DFT results

ordered Ga0.5Al0.5N in P3m1, no. 156; DFT (PBE); cell parameter a: 3.173 angstrom; lattice constant c: 20.55 angstrom